DFT results

With DFT (LDA), we obtain for tetragonal Al$_{4}$Co$_{6}$NiCu (I4/mmm) (remark: doubtful: it includes the strain energy of another functional's geometry) an energy of mixing from CuCo3Al2 and NiCo3Al2 in the P4/mmm structure of 1.617 meV/atom.